| formula | symmetry | case | method | result |
|---|---|---|---|---|
| V-Ni-Pt-Pd compound V2Ni2PtPd | Pmm2 | (100) biaxial strain, ε = -1% | r2SCAN | density of states within about 0.2 eV of the Fermi level 0.805 states/eV per atom; energy relative to the unstrained cell 3.181 meV/atom; mean in-plane stress, positive in tension -3.996 GPa |
| Ga3Au3S3Te2Se | P31m | - | r²SCAN+D3(BJ) | energy of formation -0.30 eV per atom |
| Sr-Pd-Pt-Ag compound SrPd3PtAg | R3m | - | PBEsol | longitudinal speed of sound in a polycrystal 4.190 km/s; transverse speed of sound in a polycrystal 2.069 km/s; elastic Debye temperature 264.2 K |
| Cu2CaSiAs | I4mm | keeping the CaPd2SiAs lattice | WC | density of states within about 0.2 eV of the Fermi level 0.235 states/eV per atom |